First-principles data

diamond cubic Si (Fd-3m), Co on Si's site | r2SCAN with HSE06 band edges (remark: unreliable, as a larger cell changes the relaxation energy greatly; this method missed its lab check on levels) | relaxation energy for electron capture in charge state +1 0.16 eV
β-Si3N4 (P63/m), Al on Si's site next to Si on N's site, on the N site with 3 Si neighbours at a mean 1.74 Å, net spin 1 μB at charge -1 and 0 μB at charge -2 | hybrid DFT (HSE06) (remark: one charge is never the lowest (negative U); the pair isn't bound at some charges; such values missed their lab check) | lattice relaxation energy in charge state -1, starting from the relaxed structure of charge state -2 1.00 eV | S (q = -1, from the q = -2 geometry) 24 | accepting-mode phonon energy ħΩ for charge state -1, along the -1/-2 configuration coordinate 36 meV | lattice relaxation energy in charge state -2, starting from the relaxed structure of charge state -1 1.01 eV | S (q = -2, from the q = -1 geometry) 23 | accepting-mode phonon energy ħΩ for charge state -2, along the -1/-2 configuration coordinate 38 meV
3C-SiC (F-43m), interstitial N, net spin 1 μB at charge 0 and 0 μB at charge -1 | HISS (remark: a lower electronic state was found; such values missed their lab check) | lattice relaxation energy in charge state 0, starting from the relaxed structure of charge state -1 1.00 eV | S (q = 0, from the q = -1 geometry) 23 | accepting-mode phonon energy ħΩ for charge state 0, along the 0/-1 configuration coordinate 41 meV | lattice relaxation energy in charge state -1, starting from the relaxed structure of charge state 0 1.13 eV | S (q = -1, from the q = 0 geometry) 18 | accepting-mode phonon energy ħΩ for charge state -1, along the 0/-1 configuration coordinate 60 meV
2H-aluminium nitride, Be-for-Al substitution, total magnetic moment 1 μB for q = 0 and 0 μB for q = -1 | DFT (r2SCAN) (remark: from an extrapolated curve; such values missed their lab check) | lattice relaxation energy in charge state 0, starting from the relaxed structure of charge state -1 0.82 eV | S (q = 0, from the q = -1 geometry) 16
baddeleyite-type hafnium(IV) oxide, N-for-O substitution adjacent to a vacant O site, O sites with 4 Hf ligands, mean bond length 2.20 Å, and 3 Hf ligands, mean bond length 2.08 Å, net spin moment 0 μB when the charge is +1 and 1 μB when it is 0 | DFT (r2SCAN) (remark: such values missed their lab check) | lattice relaxation energy in charge state +1, starting from the relaxed structure of charge state 0 1.13 eV | S (q = +1, from the q = 0 geometry) 38 | accepting-mode phonon energy ħΩ for charge state +1, along the +1/0 configuration coordinate 25 meV | lattice relaxation energy in charge state 0, starting from the relaxed structure of charge state +1 1.08 eV | S (q = 0, from the q = +1 geometry) 36 | accepting-mode phonon energy ħΩ for charge state 0, along the +1/0 configuration coordinate 25 meV
alpha-aluminum(III) oxide, C-for-O substitution, spin magnetic moments of 1 and 0 μB in charge states -1 and -2, respectively, metastable in charge state -1 | HISS (remark: such values missed their lab check) | lattice relaxation energy in charge state -1, starting from the relaxed structure of charge state -2 1.48 eV | S (q = -1, from the q = -2 geometry) 22 | accepting-mode phonon energy ħΩ for charge state -1, along the -1/-2 configuration coordinate 60 meV | lattice relaxation energy in charge state -2, starting from the relaxed structure of charge state -1 1.50 eV | S (q = -2, from the q = -1 geometry) 22 | accepting-mode phonon energy ħΩ for charge state -2, along the -1/-2 configuration coordinate 61 meV
wurtzite gallium mononitride, Li-for-Ga substitution adjacent to a Zn-for-Ga substitution, total magnetic moment 1 μB for q = -2 and 0 μB for q = -3 | DD-r2SCAN (remark: the pair isn't bound at some charges; such values missed their lab check) | lattice relaxation energy in charge state -2, starting from the relaxed structure of charge state -3 0.66 eV | S (q = -2, from the q = -3 geometry) 16 | accepting-mode phonon energy ħΩ for charge state -2, along the -2/-3 configuration coordinate 37 meV | lattice relaxation energy in charge state -3, starting from the relaxed structure of charge state -2 0.76 eV | S (q = -3, from the q = -2 geometry) 16 | accepting-mode phonon energy ħΩ for charge state -3, along the -2/-3 configuration coordinate 43 meV
quartz (silicon(IV) oxide) (P3_221), S-for-O substitution adjacent to a Zr-for-Si substitution, spin magnetic moments of 0 and 1 μB in charge states +2 and +1, respectively, metastable in charge state +2 | hybrid DFT (HSE06) (remark: it has rearranged away from the named sites; a lower electronic state was found; such values missed their lab check) | lattice relaxation energy in charge state +2, starting from the relaxed structure of charge state +1 2.19 eV | lattice relaxation energy in charge state +1, starting from the relaxed structure of charge state +2 3.52 eV